Simulation summary

Mg8Hf3ZrPb4 [I4/mmm] was studied in rev-vdW-DF2 (remark: doubtful: it includes the strain energy of another functional's geometry), where its Mg2HfPb–Mg2ZrPb mixing energy (P4/mmm endmembers as reference) equals 0.009 meV/atom.